Calculations on InK<sub>2</sub>CsP<sub>2</sub> [Ibam, #72] with r2SCAN+rVV10 yield a V/N of 33.8 A^3/atom.